First-principles data

According to hybrid DFT (HSE06), low-density amorphous InGaZnO4 (5.53 g/cm³) with one O atom replaced by N (at an O site originally bonded to Ga at 1.86 Å, Zn at 1.94 Å, In at 2.32 Å, In at 2.40 Å) (remark: a learned potential made the glass; not checked against measurements, and a related check on crystals missed; the RPA puts such levels lower in energy; one site in one model) has a transition level below conduction band (+1/-1) of 1.06 eV.